First-principles data

cubic double perovskite Ba₂ZnUO₆, Zn_Ba⁰, 30-atom cell, from the pure elements by DFT (LDA) → E_f 5.09 eV
MgZrSb₂ in P3̄m1 by r²SCAN+SOC → DOS near EF (about ±0.2 eV) 0.299 states/eV per atom, average Fermi velocity 5.310 10⁵ m/s
Mg3LaY2Ir3 in Amm2 by DFT (LDA) (remark: doubtful: it includes the strain energy of another functional's geometry) → formation enthalpy -0.63 eV per atom
V₂CSn MAX phase(112̄0) surface in P6₃/mmc, 4.6 Å film by rev-vdW-DF2 (remark: doubtful: it includes the strain energy of another functional's geometry) → surface energy σ 2.18 J/m^2
Nb₆WRh in Pm3̄, Rh_Nb⁰, 32-atom cell, from the pure elements by DFT (r2SCAN) → E_f -0.49 eV
Sn₃Ge₅C₂ in Imm2 by DFT (r2SCAN) → formation enthalpy 0.56 eV per atom
VCr(0 1 0) surface in Cmmm, 6.2 Å film by LDA (VWN) (remark: doubtful: it includes the strain energy of another functional's geometry) → surface energy σ 3.34 J/m^2
ZrNbAlC in P-6m2, (11-20) surface, 6.3 Å film by DFT (LDA) (remark: doubtful: it includes the strain energy of another functional's geometry) → surface energy σ 2.59 J/m^2